Simulation summary

Compound  Space group  System  Method  Remark  Specific surface energy [J m-2]
Nb$_8$Ge(010) surface  Fmmm  9.7 Å thick film  DFT-HSE06  doubtful: it includes the strain energy of another functional's geometry  2.8
SrRuIrGa2  I-4m2  (100) surface, 6.4 Å film  PET-OMat-S (machine-learned potential)  -  1.3
MgFeIr$_2$(110) surface  Fm$\bar{3}$m  6.4 Å thick film  DFT-r2SCAN  doubtful  2.2
La$_2$AlSi(010) surface  Amm2  11.2 Å thick film  DFT-r2SCAN  -  1.2
Ba$_5$Sr$_4$Mg(110) surface  P4/mmm  6.1 Å thick film  DFT (LDA)  doubtful: it includes the strain energy of another functional's geometry  0.5
LuCuSi(11$\bar{2}$0) surface  P6$_3$/mmc  6.1 Å thick film  optB88-vdW  doubtful: it includes the strain energy of another functional's geometry  1.8
CuZn3Ga  Cmcm  (010) surface, 11.5 Å film  DFT (LDA)  doubtful: it includes the strain energy of another functional's geometry  1.6
CrMo$_3$C$_2$N$_2$(11$\bar{2}$0) surface  P3m1  4.2 Å thick film  r2SCAN+rVV10  doubtful: it includes the strain energy of another functional's geometry  3.4
Sr$_3$Pd$_2$Ge$_4$(001) surface  C2/m  17.5 Å thick film  MACE-MPA-0 (machine-learned potential)  -  0.7
Fe$_2$NiGa(100) surface  I4/mmm  6.9 Å thick film  BEEF-vdW  doubtful: it includes the strain energy of another functional's geometry  1.9
NiCu2Sn4  C2/m  (001) surface, 10.3 Å film  PET-OMat-S (machine-learned potential)  -  0.7
ScZrRuGa(110) surface  P4mm  9.2 Å thick film  DFT-HSE06  doubtful: it includes the strain energy of another functional's geometry  1.8
LaCoC$_2$(010) surface  Cc  8.1 Å thick film  DFT-r2SCAN  -  1.3
Nb2CuSi2  Immm  (100) surface, 3.7 Å film  r2SCAN+SOC  -  2.4
RbAlSbH(11$\bar{2}$0) surface  R3m  17.5 Å thick film  DFT-r2SCAN  -  0.4
InGa4AsSb4  Imm2  (100) surface, 6.5 Å film  r2SCAN+SOC  doubtful: it includes the strain energy of another functional's geometry  0.6
Ag$_9$Cu(110) surface  Pmmm  4.6 Å thick film  PET-OMat-S (machine-learned potential)  -  0.7
SrLaNiO$_4$(100) surface  I4mm  9.5 Å thick film  AM05  doubtful: it includes the strain energy of another functional's geometry  1.3
Mn$_2$NiAl$_3$(110) surface  P4/mmm  7.8 Å thick film  DFT (LDA)  doubtful: it includes the strain energy of another functional's geometry  2.4
Ba$_5$Mg$_4$In$_4$(101) surface  C2/m  4.7 Å thick film  DFT-HSE06  doubtful: it includes the strain energy of another functional's geometry  0.5
HfNb$_2$Si$_2$(100) surface  P4/mbm  6.8 Å thick film  DFT-r2SCAN  -  2.8
Ta$_2$W(001) surface  I4/mmm  4.9 Å thick film  EAM (force field)  -  2.4
ZrTiN  C2/m  (010) surface, 7.9 Å film  DFT-PBEsol  -  2.4
TiIn2  Cmmm  (100) surface, 4.2 Å film  DFT-HSE06  doubtful: it includes the strain energy of another functional's geometry  1.1
Hf2CoSn  P21/m  (100) surface, 5.4 Å film  optB88-vdW  doubtful: it includes the strain energy of another functional's geometry  1.4
TiNbCN(110) surface  C2/m  7.8 Å thick film  DFT-r2SCAN  -  2.4
CoCu4  R-3m  (0001) surface, 10.3 Å film  PET-OMat-S (machine-learned potential)  -  1.4
Ti$_4$TaAl$_5$(110) surface  P4/mmm  4.0 Å thick film  HISS  doubtful: it includes the strain energy of another functional's geometry  2.0
IrPtGe$_2$(010) surface  P2$_1$/m  5.5 Å thick film  DFT-r2SCAN  -  1.6
TaFe$_2$Pt(100) surface  I$\bar{4}$m2  7.4 Å thick film  DFT-PBEsol  -  3.0
Hf$_2$V$_2$C$_3$(001) surface  C2/m  14.9 Å thick film  DFT-PBEsol  -  2.5
LaPtRhGe$_2$(100) surface  P4/nmm  8.5 Å thick film  DFT-HSE06  doubtful: it includes the strain energy of another functional's geometry  1.4